Simulation summary

r2SCAN predicts that TiGe2N4 [R-3] has an energy of formation of -0.59 eV/atom.

r²SCAN+rVV10 predicts that TlCu3Te3 [P6_3/m] has an energy of formation of -0.06 eV/atom.

r²SCAN+rVV10 gives NaGaI3Br [P2_1/c] an energy of formation of -0.96 eV/atom.

r²SCAN+D4 gives (C4H5O2N3)(NH3) [P1] an energy of formation of -0.41 eV/atom.

r²SCAN+rVV10 gives chromium(II) bromide (CrBr2) [P4_2/mnm] an energy of formation of -0.97 eV/atom. Measurements on CrBr2 (monoclinic, C2/m) find a formation enthalpy of -302.1 kJ/mol (298 K).

r2SCAN gives LuNiCd5 [C2/m] an energy of formation of -0.16 eV/atom.

r²SCAN+rVV10 gives cotunnite-type lead bromide [Pnma] an energy of formation of -1.05 eV/atom. Measurements on it find a formation enthalpy of -66.2 kcal/mol (PbCl2 type, 298 K).

r²SCAN+rVV10 predicts that Li2Tl2SiTe4 [Ibam] has an energy of formation of -0.55 eV/atom.

r²SCAN+rVV10 predicts that CsCaP [P4/nmm] has an energy of formation of -1.01 eV/atom.

r2SCAN predicts that ZrOsAs [P-62m] has an energy of formation of -0.72 eV/atom.

r2SCAN predicts that Ni3Bi5S2 [P-3m1] has an energy of formation of -0.08 eV/atom.

r²SCAN+rVV10 predicts that CsAcGeTe4 [P2_1] has an energy of formation of -1.08 eV/atom.

r²SCAN+rVV10 predicts that mercuric iodide (HgI2) [Pna2_1] has an energy of formation of -0.32 eV/atom. When HgI2 (tetragonal, P42/nmc) is measured, the formation enthalpy is -105.4 kJ/mol (298 K).

r2SCAN gives ZrTiN [Cmmm] an energy of formation of -1.39 eV/atom.

r2SCAN gives Lu2CdO2Br4 [P-3m1] an energy of formation of -2.44 eV/atom.

r2SCAN predicts that Ba2Cd3P [R32] has an energy of formation of -0.59 eV/atom.

r2SCAN gives ScMg6 [R-3m] an energy of formation of 0.01 eV/atom.

r2SCAN predicts that RbNb3S6 [P-3m1] has an energy of formation of -1.36 eV/atom.

r²SCAN+rVV10 predicts that LiMnAs [P4/nmm] has an energy of formation of -0.70 eV/atom.

r2SCAN predicts that cesium tetrafluoroantimonate(III) (CsSbF4) [P2_1] has an energy of formation of -2.72 eV/atom.

r²SCAN+rVV10 predicts that TlBi [Pm-3m] has an energy of formation of 0.10 eV/atom.

r²SCAN+rVV10 predicts that CaLa2Se4 [I-42d] has an energy of formation of -2.35 eV/atom.

r²SCAN+rVV10 predicts that silver tetrachloroaluminate (AgAlCl4) [I-4] has an energy of formation of -1.45 eV/atom.

r2SCAN gives lanthanum fluoride (LaF3) [P6_3cm] an energy of formation of -4.51 eV/atom. Experiment gives LaF3 (P-3c1) a formation enthalpy of -421 kcal/mol, or -4.56 eV/atom (298 K).

r²SCAN+rVV10 gives Ca(HSeO3)2·H2O [P-1] an energy of formation of -1.39 eV/atom.

r²SCAN+rVV10 gives Ba2Hg2Zn [Immm] an energy of formation of -0.42 eV/atom.

r²SCAN+rVV10 gives LaRuGe [P4/nmm] an energy of formation of -0.74 eV/atom.

r2SCAN predicts that Na3H2(OH) [Cm] has an energy of formation of -0.76 eV/atom.

r²SCAN+rVV10 gives Na2CaTl [P4mm] an energy of formation of -0.21 eV/atom.

r²SCAN+rVV10 predicts that Rb2Mo3As3 [P-6m2] has an energy of formation of -0.41 eV/atom.

PBEsol predicts that Cs6CdC48 [P2/m] has an energy of formation of -0.05 eV/atom.

r²SCAN+rVV10 gives CsAlGeS4 [I-4] an energy of formation of -1.10 eV/atom.